Calculated properties

1. single-layer NbOI₂ sheet with the NbOI₂-type lattice, at -2% strain along the halogen-bridged axis with the other axis held, uniform polarization reversal at fixed lattice: PBEsol (remark: not checked against measurements) switching barrier 0.43 meV per 8-atom cell
2. Janus monolayer of NbOClBr (NbOI₂-type) with Cl facing up and Br facing down, uniform polarization switching, lattice not relaxed along the path: r2SCAN (remark: not checked against measurements) switching barrier 27.81 meV per 8-atom cell